1. Ba2ZrS4 (space group I4/mmm), (001) surface, ending in S over Ba, from the bulk band edges: hybrid DFT (HSE06) E_vac − E_VBM 4.96 eV
2. hafnium(IV) oxide (HfO2) (space group Pca2_1), Sr_Hf–Y_Hf center: DFT (r2SCAN) (remark: the host may rearrange around Sr_Hf–Y_Hf(+2); the host may rearrange around Sr_Hf(+2)) complex binding energy ((Sr_Hf–Y_Hf)⁺² from Sr_Hf⁺² + Y_Hf⁰, > 0 is attractive) 0.24 eV
3. TiNaCsO3 (space group Cmcm), Ti_Na defect: r2SCAN with HSE06 band edges number of unpaired electrons (q = +3) 0.00, number of unpaired electrons (q = +2) 1, number of unpaired electrons (q = +1) 2, number of unpaired electrons (q = 0) 3, number of unpaired electrons (q = -1) 2
4. hafnium(IV) silicate (HfSiO4) (space group I4_1/amd), V_Hf defect: hybrid DFT (HSE06) (remark: v_Hf(-4) may not be converged) spin magnetic moment in the -4 charge state 0 μ_B
5. SiSeS (space group P21/c), (100) surface, ending in Se over S: r2SCAN+rVV10 calculated energy gap at the surface 3.07 eV
6. Zr2Ru3Si4 (space group C2/c): DFT (r2SCAN) mean atomic volume 14.8 Å³/atom
7. alpha-Ti2Se, (100) face, outermost layer Se, subsurface TiSe: DFT (r2SCAN) mean of the two principal surface stresses (tension positive) 0.3 N/m
8. InLiK2As2 (space group Cmce), O_As defect, 8f site at (0, 0.1, 0.23): r2SCAN+rVV10 with HSE06 band edges (remark: further charges may be stable) (+1/-1) thermodynamic transition level above the valence band edge 1.19 eV, (+1/-1) thermodynamic transition level below the conduction band edge 0.22 eV